Compound; Symmetry; Functional; Largest local magnetic moment (spin contribution) [μ_B]
trigonal Tl2CrF6; P-3m1; hybrid DFT (HSE06); 2.018